First-principles data

| compound | space group | case | method | remark | volume per atom [Å³/atom] |
|---|---|---|---|---|---|
| carbon disulfide | #62 | at 0.5 GPa | rVV10 | - | 24 |
| CuMn3Pt4 | #123 | - | HSE | not the ground state; doubtful: it relaxed to a cell whose proportions differ from the given one's by over 8% | 15 |
| CoFe3MnNi | #99 | +0.8% biaxial strain in the (001) plane | PET-OMat-S (machine-learned potential) | - | 11 |
| MoSe4Ti | #65 | - | PET-MAD-S 1.6 (machine-learned potential) | - | 22 |
| CN3Nb2Zr2 | #166 | - | rev-vdW-DF2 | - | 12 |
| ordered Cd0.5Zn0.5PbO2 | #44 | at 5 GPa | r²SCAN | - | 16 |
| Ti3VC2P2 | P-3m1 | +1.2% uniaxial strain along [0001] | MACE-MPA-0 (machine-learned potential) | - | 12 |
| Pd5Pt2 | #12 | +2% biaxial strain in the (001) plane | EAM (force field) | - | 15 |